Within DFT-HSE06, CdP4Si2Zn (I-4) is found to have a calculated E_g (direct) of 2.13 eV.
Within DFT-r2SCAN, Cs3MnH5 (I4/mcm) is found to have a calculated E_g (direct) of 2.55 eV.